DFT results

Formula; Symmetry; Case; Method; Remark; Result
4H-carborundum; -; Cu at the Si position, in its lowest form at each charge; HSE06 hybrid DFT; not checked against measurements; "change in formation energy at a hydrostatic volume change of -1.5% (charge -1, Fermi level at the valence band top) 83 meV; change in formation energy at a hydrostatic volume change of +1.5% (charge -1, Fermi level at the valence band top) -83 meV; change in formation energy at -2% biaxial strain in the (001) plane (charge -1, Fermi level at the valence band top) -44 meV; change in formation energy at +2% biaxial strain in the (001) plane (charge -1, Fermi level at the valence band top) -181 meV; change in formation energy at -1% strain under uniaxial stress along [100] in the most favourable orientation (charge -1, Fermi level at the valence band top) -60 meV; change in formation energy at +1% strain under uniaxial stress along [100] in the most favourable orientation (charge -1, Fermi level at the valence band top) -54 meV"
clean (0001) surface of ruthenium; -; Si atom (bonded to H and 3 Cl) of intact adsorbed SiHCl3, coverage 0.99 per nm²; r²SCAN on r²SCAN+rVV10 geometries; at best metastable, as a reacted form is lower; "Bader charge of Si (ground state) 2.79 e; Bader charge of Si (with the core hole, counting its charge) 1.78 e; adsorbate's gain of Bader electrons with the core hole (which overstates the charge transfer) 0.88"
t-phase HfO₂ (space group P42/nmc) with 6.25 cation% Al and 6.25 cation% Nb; -; clamped to the polar phase's (001) plane at +2% biaxial strain, in its own lowest orientation, one quasi-random Hf28Al2Nb2O64 cell; r²SCAN+rVV10; the tetragonal cell is distorted, and is tetragonal only on average; "effective coordination number of O 2.9; mean bond length of O 2.081 Å"
one N atom replacing one O atom in amorphous In-Ga-Zn oxide (In:Ga:Zn atomic ratio 3:1:1); -; at an O site originally bonded to Zn at 1.91 Å, In at 2.02 Å, In at 2.03 Å, Fermi level at the conduction band minimum, against ½N2 and ½O2; HISS; "a learned potential made the glass; not checked against measurements, and a related check on crystals missed; a single hole may be bound too weakly; one site in one model"; formation energy (charge 0) 4.76 eV
diamond cubic elemental silicon; -; diffusion of Si-site N via Si vacancies, path: the lowest for long-range travel, charge -1; HSE06 hybrid DFT; the same calculation in r2SCAN missed its lab check; "migration volume (positive if pressure raises the barrier) 7.2 Å³; slope of the migration barrier with tensile biaxial strain in the (001) plane (minimum over orientations) -108 meV/%; slope of the migration barrier with tensile biaxial strain in the (001) plane (maximum over orientations) -8 meV/%; slope of the migration barrier with tensile strain under uniaxial stress along [110] (minimum over orientations) -178 meV/%; slope of the migration barrier with tensile strain under uniaxial stress along [110] (maximum over orientations) 171 meV/%"
low-cristobalite SiO₂(101) (single-silanol coverage: 4.9 nm⁻²); -; band of the O-H stretch of OH bonded to Si (3 modes per cell) at the reacting site before the step O-H* + HfBr4 → O-HfBr3* + HBr, 1.6 nm² cell; DFT (PBEsol); such values missed their lab check in r2SCAN+rVV10; harmonic wavenumber (intensity-weighted mean) 3588 cm-1
aqueous cleavage of the Si-N bond of Si(OPO(OH)2)(OH)2-NHSiH3 (a cluster model of nitride in phosphoric acid) by OH⁻; -; 3 further explicit waters, etchant at 1 mol/L, an alternative to the lowest path found, associative path; ωB97M-V/C-PCM//B3LYP-D4; "this method missed its lab check; ωB97M-V's Si-N barriers are far below those from measured etch rates"; Gibbs energy barrier at 25 °C (largest rise from the reactants or any minimum reached first) 73.2 kJ/mol
clean TiN (100) facet; -; "reaction [C2H6N]* + Ru(EtCp)(dmpd) → dmpd* + [C2H6N]Ru(EtCp) (Ru(EtCp)(dmpd) = (2,4-dimethylpentadienyl)(ethylcyclopentadienyl)ruthenium) at a full inhibitor layer of bis(dimethylamino)dimethylsilane (bound by SiMe2(NMe2)2 → SiC4H12N* + C2H6N*; 1.1 per nm²), 1.78 nm² cell"; r²SCAN+rVV10; "not checked against measurements; a higher saddle may lie on the way; a structure isn't fully relaxed; from a constrained structure, not a true saddle; its electronic state is in doubt; the true top may be higher"; activation barrier (from the adsorbed state) 3.73 eV
wurtzite AlN with Sc on 41.7% of the cation sites; -; (0001) film at -3% biaxial strain, one quasi-random Al28Sc20N48 cell; DFT-LDA; the same calculation in r2SCAN+rVV10 missed its lab check; "optical permittivity perpendicular to c 5.54; optical permittivity along c 5.79"
polar orthorhombic (Pca21) Hf0.5Zr0.5O2 with Gd on 3.12% of the cation sites, Ga on 3.12% of the cation sites and compensating vacancies on 1.56% of the O sites; -; stress-free, one quasi-random Hf15Zr15GdGaO63 cell, lowest unconstrained path found for polarization reversal in 32 formula units; r²SCAN+rVV10; 4f levels left out; "volume per cation site (at the transition state) 33.64 Å³; calculated band gap (at the transition state) 4.30 eV"
isolated system of one neutral sodium atom and one neutral potassium atom; -; lowest electronic state found, relative to the separate atoms; scalar-relativistic r²SCAN; not checked against measurements; "interaction energy (0.125 Å apart) 10547.5 eV; interaction energy (0.15 Å apart) 7728.8 eV; interaction energy (0.2 Å apart) 4489.4 eV; interaction energy (0.25 Å apart) 2818.3 eV; interaction energy (0.3 Å apart) 1893.5 eV; interaction energy (0.35 Å apart) 1349.8 eV"
HfO₂:Si (3.12 cat%) in the monoclinic P21/c phase; -; stress-free, one quasi-random Hf31SiO64 cell; r²SCAN+rVV10; -; "mean static permittivity (at fixed strain) 17.3; lowest principal static permittivity (at fixed strain) 14.5; middle principal static permittivity (at fixed strain) 17.6; highest principal static permittivity (at fixed strain) 19.6"
SiH3(NEt2) adsorbed on Ir(111), with a quarter layer of O in fcc hollows (2×2); -; coverage 0.98 per nm², intact; r²SCAN+rVV10; at best metastable, as a reacted form is lower in r2SCAN+rVV10; "shortest bond from adsorbate H to surface Ir 1.83 Å; largest change in C-H bond length on adsorption 0.156 Å; largest change in C-N bond length on adsorption -0.070 Å; largest change in Si-N bond length on adsorption 0.036 Å"
Sc-substituted AlN in the zinc blende structure, with a Sc cation site fraction of 25%; -; stress-free, one quasi-random Al36Sc12N48 cell; r²SCAN+rVV10; not checked against measurements; energy relative to the wurtzite phase 64.8 meV per formula unit
Al(Me-amd)(CH₃CH(CH₂)CH₃)2 on the mixed Al/Rh termination of RhAl(110); -; Me-amd: N,N'-dimethylacetamidinate; r²SCAN+rVV10//rev-vdW-DF2; the same calculation in rev-vdW-DF2 missed its lab check on binding energies; "harmonic free energy of adsorption at 10 Pa (200 °C) -0.62 eV; harmonic free energy of adsorption at 10 Pa (300 °C) -0.26 eV; harmonic free energy of adsorption at 10 Pa (400 °C) 0.10 eV"
bixbyite In2O3; Ia-3; interstitial O, net spin 1 μB at charge +1 and 0 μB at charge 0; DD-r²SCAN; "the host also self-traps holes; from an extrapolated curve; such barriers missed their lab check, and real ones can be far lower"; classical capture barrier from the configuration-coordinate curves (hole capture at charge 0) 0.02 eV